{"compound": "cubic BAs", "space_group": "F-43m", "system": "C_{i}, best-case growth conditions for incorporation, μ_C = 0 eV with the elemental standard state as zero", "method": "r2SCAN with HSE06 band edges", "remark": "a lower state may be missing; not checked against measurements", "formation energy in the +2 charge state with the Fermi level at the valence band maximum [eV]": 5.58, "formation energy in the +1 charge state with the Fermi level at the valence band maximum [eV]": 4.82, "formation energy in the 0 charge state with the Fermi level at the valence band maximum [eV]": 5.59, "formation energy in the -1 charge state with the Fermi level at the valence band maximum [eV]": 6.67, "formation energy in the -2 charge state with the Fermi level at the valence band maximum [eV]": 8.88, "formation energy ΔE_f with the Fermi level at the center of the bandgap [eV]": 5.59}
{"compound": "45.0° [110] (-2 2 7)/(-5 5 3) ATGB in RuAl (CsCl structure)", "method": "RPBE", "remark": "not checked against measurements; a lower structure may exist", "E_GB [J m-2]": 1.61}